DFT results

r2SCAN meta-GGA predicts that the (130) surface of Zr3CuN (Cmcm) has a surface formation energy of 1.83 J/m².